formula, symmetry, system, method, result
tetragonal Li3AgO3, "P4_2/mnm, No. 136", -, DFT-HSE06, calculated energy gap 2.75 eV
orthorhombic TiVSi4, "F222, No. 22", -, DFT-PBE, unit-cell edge length a 4.692 Å; unit-cell edge length b 8.126 Å; lattice constant c 8.461 Å; calculated density 4.348 g/cm³; average nearest-neighbor distance ⟨d_NN⟩ 2.502 Å; minimum distance from Ti to its nearest neighbors 2.521 Å
Ru2WVO8, Cmmm, on the lattice of Hf2WVO8, DFT-r2SCAN, average nearest-neighbor distance ⟨d_NN⟩ 1.991 Å; average Ru-site bond length (6 nearest neighbors) 2.068 Å
CaMn2Al9, P6/mmm, -, DFT-PBE, magnetization M 0.00 μB per atom